Simulation summary

hydroxylated m-HfO2(-111) surface with terminal OH, bridging OH and H2O coverages of 2.3, 2.3 and 2.3 nm⁻², intact adsorbed acetic acid, coverage 0.76 per nm² / r2SCAN on r2SCAN+rVV10 geometries (remark: at best metastable, as a reacted form is lower) / vacuum level with the adsorbate relative to that of the adsorbate-free surface: -0.39 eV